Simulation summary

Task: estimate the PBE0-D3(BJ)//ωB97X-D3(BJ) result for gaseous O2CH (name: the neutral radical of the formato ligand) (remark: this method's mean absolute error is over its lab check's limit).
Answer: adiabatic electron affinity 3.33 eV

Q: What does PBE0-D3(BJ)//ωB97X-D3(BJ) give for gaseous SiCl3I (name: trichloroiodosilane) (remark: not checked against measurements)?
A: The adiabatic electron affinity is 1.28 eV and the anion vertical detachment energy is 2.82 eV.